Simulation summary

Compound & Symmetry & Theory & Remark & Highest polar longitudinal frequency [cm-1] \\
\hline
C6H8MnN8O4 & Pnnm & r2SCAN+rVV10 and HSE06 & has imaginary modes & 3459 \\